First-principles data

Crystal; Space group; Case; Method; Remark; Formation energy [eV per atom]; experiment
high-pressure rhombohedral ClKO3; -; -; DFT (PBEsol); -; -0.85; ClKO3 (monoclinic, P21/m): formation enthalpy = -93.5 kcal/mol (298 K)
Mn2O7Y2; Fd-3m, no. 227; ferromagnetic; DFT (PBEsol); -; -2.73; -
Cd3SSeTe; P3m1, no. 156; -; PET-MAD-S 1.6 (machine-learned potential); -; -0.69; -
HfS8Zr3; P1, no. 1; -; DFT (r2SCAN); -; -1.75; -
TaPtGe; P4/nmm; -; DFT (PBEsol); -; -0.34; -
Ba2Ge2O5S; Pmm2, no. 25; -; MACE-MPA-0 (machine-learned potential); -; -1.90; -
AlGeLa; I4_1md, no. 109; -; DFT-LDA; -; -0.75; -
Co2GeNi2Si; Pm, no. 6; -; SCAN; doubtful: it includes the strain energy of another functional's geometry; -0.32; -
BiGaGeSe4; I-4m2, no. 119; -; DFT (r2SCAN); doubtful: it includes the strain energy of another functional's geometry; -0.20; -
C4SiSn3; Amm2, no. 38; ordered, space group Ima2; DFT (PBEsol); doubtful: it includes the strain energy of another functional's geometry; 0.59; -
ZrTa; P-3m1; -; DFT (r2SCAN); -; 0.28; -
Cl3Na2P3Ta2; Amm2, no. 38; -; DFT (r2SCAN); doubtful: it includes the strain energy of another functional's geometry; -0.66; -